DFT (PBEsol) predicts that TiAl2 (Cmcm) (on the lattice of TiSi2) has a mean nearest-neighbour (NN) spacing of 2.503 Å and an avg. 1NN shell distance (Al site) of 2.697 Å.
DFT (PBEsol) gives Ir$_3$Si (Pm-3m, No. 221) (in the Ni$_3$Si lattice) a mean nearest-neighbour (NN) spacing of 2.447 Å and an average of the 12 shortest interatomic distances from the Ir site of 2.447 Å.
DFT (PBEsol) gives zinc-blende ZnS (uniaxial ε_[110] = +2%, ε$_⊥$ = 0) a mean nearest-neighbour (NN) spacing of 2.328 Å, a shortest S nearest-neighbour distance of 2.328 Å and a maximum first-shell bond length around sulfur of 2.337 Å.
DFT (PBEsol) gives CsHgF3 (Pm-3m) (on the lattice of CsCdF3) a mean nearest-neighbour (NN) spacing of 2.421 Å and an average of the 6 shortest interatomic distances from the Hg site of 2.236 Å.
DFT (PBEsol) predicts that Nb$_2$Hf$_2$C$_3$ (I4/mmm, No. 139) (in the Nb$_2$W$_2$C$_3$ lattice) has a mean nearest-neighbour (NN) spacing of 2.165 Å and an average of the 5 shortest interatomic distances from the Hf site of 2.168 Å.
DFT (PBEsol) gives Rb$_2$Te (Fm-3m, No. 225) (in the K$_2$Te lattice) a mean nearest-neighbour (NN) spacing of 3.491 Å and an average of the 4 shortest interatomic distances from the Rb site of 3.491 Å.
DFT (PBEsol) gives TiTa$_3$ (Cmmm, No. 65) (in the TiMo$_3$ lattice) a mean nearest-neighbour (NN) spacing of 2.673 Å and an average of the 8 shortest interatomic distances from the Ta site of 2.719 Å.
DFT (PBEsol) predicts that Y$_2$O$_2$S (P-3m1, No. 164) (in the La$_2$O$_2$S lattice) has a mean nearest-neighbour (NN) spacing of 2.432 Å and an average of the 4 shortest interatomic distances from the Y site of 2.361 Å.
DFT (PBEsol) predicts that Hf$_2$TiC$_3$ (Immm, No. 71) (in the Nb$_2$TiC$_3$ lattice) has a mean nearest-neighbour (NN) spacing of 2.179 Å and an average of the 6 shortest interatomic distances from the Hf site of 2.215 Å.
r2SCAN meta-GGA gives galena (PbS) (Fm-3m) (+3% biaxial strain in the (001) plane, other dimensions held) a mean nearest-neighbour (NN) spacing of 2.987 Å, a shortest Pb nearest-neighbour distance of 2.987 Å and a maximum first-shell bond length around lead of 3.077 Å.
DFT (PBEsol) gives VAs (P6$_3$/mmc, No. 194) (in the VP lattice) a mean nearest-neighbour (NN) spacing of 2.369 Å and an average of the 6 shortest interatomic distances from the As site of 2.369 Å.
DFT (PBEsol) gives SrPd$_2$Si$_2$ (I4/mmm, No. 139) (in the SrAg$_2$Si$_2$ lattice) a mean nearest-neighbour (NN) spacing of 2.663 Å and an average of the 4 shortest interatomic distances from the Pd site of 2.488 Å.
r2SCAN meta-GGA gives 9R Li (R-3m) (+3.38% shear strain between [11-20] and [0001]) a mean nearest-neighbour (NN) spacing of 3.066 Å, a shortest Li nearest-neighbour distance of 3.066 Å and a maximum first-shell bond length around lithium of 3.153 Å.
DFT (PBEsol) predicts that Al3N2As (P3m1) (on the lattice of Al3N2P) has a mean nearest-neighbour (NN) spacing of 1.959 Å and an average of the 4 shortest interatomic distances from the As site of 2.337 Å.
DFT (PBEsol) predicts that ordered Mg$_{0.75}$Zn$_{0.25}$O (P4/mmm, No. 123) (-2.4% (001) biaxial strain, out-of-plane dimension fixed) has a mean nearest-neighbour (NN) spacing of 2.065 Å, a shortest O nearest-neighbour distance of 2.065 Å and a maximum first-shell bond length around oxygen of 2.138 Å.
DFT (PBEsol) predicts that ZnSiN2 (P3m1) (+2% biaxial strain in the (10-10) plane, other dimensions held) has a mean nearest-neighbour (NN) spacing of 1.792 Å, a shortest N nearest-neighbour distance of 1.666 Å and a maximum first-shell bond length around nitrogen of 2.152 Å.
DFT (PBEsol) predicts that YGaN$_2$ (P3m1, No. 156) (in the YAlN$_2$ lattice) has a mean nearest-neighbour (NN) spacing of 2.000 Å and an average of the 4 shortest interatomic distances from the Ga site of 2.021 Å.
DFT (PBEsol) predicts that YZn (Pm-3m) (on the lattice of YCd) has a mean nearest-neighbour (NN) spacing of 3.194 Å and an average of the 8 shortest interatomic distances from the Zn site of 3.194 Å.
DFT (PBEsol) gives alpha-MgH$_2$ (+4.5% shear, axes [001] and [100]) a mean nearest-neighbour (NN) spacing of 1.926 Å, a shortest Mg nearest-neighbour distance of 1.926 Å and a maximum first-shell bond length around magnesium of 1.964 Å.
DFT (PBEsol) gives GaBP2 (P3m1) (+3.6% biaxial strain in the (0001) plane, other dimensions held) a mean nearest-neighbour (NN) spacing of 2.111 Å, a shortest P nearest-neighbour distance of 1.989 Å and a maximum first-shell bond length around phosphorus of 2.360 Å.
DFT (PBEsol) gives LuPdSb (F-43m, No. 216) (in the LuNiSb lattice) a mean nearest-neighbour (NN) spacing of 2.678 Å and an average of the 8 shortest interatomic distances from the Pd site of 2.678 Å.
DFT (PBEsol) predicts that AgAl$_4$ (I4/mmm, No. 139) (in the CuAl$_4$ lattice) has a mean nearest-neighbour (NN) spacing of 2.735 Å and an average of the 12 shortest interatomic distances from the Ag site of 2.763 Å.
DFT (PBEsol) gives LuVO$_4$ (I4$_1$/amd, No. 141) (in the LuPO$_4$ lattice) a mean nearest-neighbour (NN) spacing of 1.755 Å and an average of the 4 shortest interatomic distances from the V site of 1.678 Å.
DFT (PBEsol) predicts that WC-type MoP (uniaxial ε_[0001] = +1.6%, ε$_⊥$ = 0) has a mean nearest-neighbour (NN) spacing of 2.455 Å, a shortest P nearest-neighbour distance of 2.455 Å and a maximum first-shell bond length around phosphorus of 2.455 Å.